Q: What does r²SCAN give for ScAgCuGa [F-43m]?
A: The density is 7.396 g/cm³, the mean nearest-neighbor separation is 2.753 Å, the unit-cell edge length a is 6.357 Å and the Ga–neighbour distance averaged over the 8 closest atoms is 2.753 Å.

Q: What does LDA give for Ga3Co2Mg2 [C2/m, no. 12]?
A: The average DOS within approximately ±0.4 eV of the Fermi level is 0.591 states/eV per atom.

Task: estimate the r²SCAN result for Zn2Au2LuMg [P-3m1, no. 164].
Answer: ΔE_f -0.58 eV/atom

Task: estimate the PBEsol result for RhPb2 [Cmce].
Answer: ΔE_f -0.07 eV/atom

Q: What does PBEsol give for VTiN2 [R-3m, no. 166] ((1+1) SL)?
A: The average volume per atom is 8.9 Å³/atom.

Q: What does LDA+SOC give for CePt4 [I4/mmm]?
A: The average DOS within approximately ±0.4 eV of the Fermi level is 1.447 states/eV per atom.

Q: What does PET-MAD-S 1.6 (machine-learned potential) give for MgCu2SnTe4 [P-42m]?
A: The average volume per atom is 30.0 Å³/atom.

Task: estimate the PBEsol result for Ti2CdZnO6 [R3, no. 146] ((2+2) SL).
Answer: average volume per atom 10.7 Å³/atom

Task: estimate the HLE17 result for AlPdY2 [Amm2, no. 38].
Answer: average DOS within approximately ±0.4 eV of the Fermi level 1.011 states/eV per atom

Task: estimate the HSE06 result for Ca6SiGeO2 [P4/mmm, no. 123] ((2+2) SL).
Answer: density 2.966 g/cm³ and mean nearest-neighbor separation 2.549 Å

Q: What does r²SCAN give for TaYO4 [Cmc21, no. 36]?
A: The directionally averaged hole effective mass (harmonic mean) is 2.110 m_e.

Q: What does r²SCAN give for Ga4LaMg [F-43m, no. 216]?
A: The average DOS within approximately ±0.4 eV of the Fermi level is 0.648 states/eV per atom.

Q: What does SevenNet-0 (machine-learned potential) give for Ni2Co2PtHf [Imm2, no. 44] ((3+3) SL)?
A: The average volume per atom is 12.9 Å³/atom.

Task: estimate the PET-OMat-S (machine-learned potential) result for HfVRuNi [P4mm].
Answer: ΔE_f -0.32 eV/atom

Task: estimate the MACE-MPA-0 (machine-learned potential) result for RuWTa2Hf2 [P4/mmm, no. 123] ((1+1) SL).
Answer: incompressibility 198 GPa

Task: estimate the revTPSS result for SnGeSeTe [R3m, no. 160].
Answer: ΔE_f -0.29 eV/atom

Task: estimate the r²SCAN result for Ga4P2SbAs [Cm, no. 8] ((1+1) SL).
Answer: calculated E_g 0.45 eV

Q: What does PET-OMAD-S (machine-learned potential) give for Cd2SiGeN4 [P2221] (2 + 2 superlattice)?
A: The ΔE_f is -0.39 eV/atom.

Task: estimate the LDA result for Cu2KRbC4 [P-4m2, no. 115] ((1+1) SL) (remark: doubtful: it relaxed to a cell whose proportions differ from the given one's by over 8%).
Answer: incompressibility 37 GPa

Q: What does PBEsol give for LuLaO3 [P2/c, no. 13] ((2+2) SL)?
A: The average volume per atom is 14.2 Å³/atom.

Q: What does r²SCAN+SOC give for Sc3Pt2 [P-3m1]?
A: The ΔE_f is -1.17 eV/atom.

Task: estimate the WC result for Y2SrSe2S2 [P2/m, no. 10] ((1+1) SL) (remark: doubtful: it includes the strain energy of another functional's geometry).
Answer: ΔE_f -2.06 eV/atom

Task: estimate the LDA result for VTe2 [P-3m1].
Answer: average DOS within approximately ±0.4 eV of the Fermi level 1.009 states/eV per atom, spin polarisation in the vicinity of the Fermi level 36.11 % and largest on-site spin moment 0.971 μB

Q: What does LDA give for MnPtNi6 [P4/mmm] (2 + 2 superlattice)?
A: The ΔE_f is -0.04 eV/atom.

Task: estimate the PET-MAD-S 1.6 (machine-learned potential) result for InGa2AsPSb [Pmm2] (1 + 1 superlattice).
Answer: ΔE_f -0.32 eV/atom

Task: estimate the PBEsol result for Al3CoRh2 [Cmmm, no. 65].
Answer: average DOS within approximately ±0.4 eV of the Fermi level 0.401 states/eV per atom

Task: estimate the r²SCAN result for PdCd4Au2 [P-4m2].
Answer: ΔE_f -0.18 eV/atom

Q: What does PBEsol give for HfNbSi [Ima2]?
A: The ΔE_f is -0.72 eV/atom.

Q: What does PBEsol give for tetragonal CrB?
A: The average DOS within approximately ±0.4 eV of the Fermi level is 0.617 states/eV per atom.

Task: estimate the r²SCAN result for PdRuGd [Imma, no. 74].
Answer: average DOS within approximately ±0.4 eV of the Fermi level 0.644 states/eV per atom, spin polarisation in the vicinity of the Fermi level 7.24 % and largest on-site spin moment 6.882 μB

Q: What does PBEsol give for Co4Fe [I4/m, no. 87]?
A: The magnetic moment is 1.77 μB/atom.
In experiments on Fe0.2Co0.8 (alloy), the saturation moment per atom is 1.95 μB.

Q: What does PBEsol give for BaCaSTe [P21/m]?
A: The ΔE_f is -1.89 eV/atom.